First-principles data

formula & space group & case & functional & remark & γ$_{surf}$ [J/m2] \\
\hline
YMgCu10 & R3m & (11-20) surface & r2SCAN & - & 1.50 \\
NdCoAsH & P4/nmm & (201)-oriented surface & r2SCAN & - & 1.29 \\
TaGe & Immm & (011) surface & r2SCAN & - & 1.58 \\
Zn$_2$Ge$_2$SbAs$_3$ & C2 & (201)-oriented surface & r2SCAN+rVV10 & - & 0.81 \\
VW$_2$O$_8$ & C2/m & (001)-oriented surface & r2SCAN+rVV10 & - & 0.33 \\
YMn2B6 & Immm & (121) surface, no spin & r2SCAN & - & 2.09 \\
Ag$_2$ZnSiO$_4$ & Pc & (010)-oriented surface & r2SCAN & - & 0.64 \\
SnGe$_2$Si & I-42d & (213)-oriented surface & PBEsol & may be polar & 1.02 \\
ScPd6Sn & Fm-3m & (110) surface & r2SCAN & - & 1.64 \\
Ti$_4$Zn$_2$N & Fd-3m & (331)-oriented surface & r2SCAN+rVV10 & - & 2.43 \\
BaPd$_3$Cu$_2$ & P6/mmm & (10-11)-oriented surface & PBEsol & - & 1.43 \\
MnFeAl$_4$ & Cmmm & (001)-oriented surface & r2SCAN & - & 1.21 \\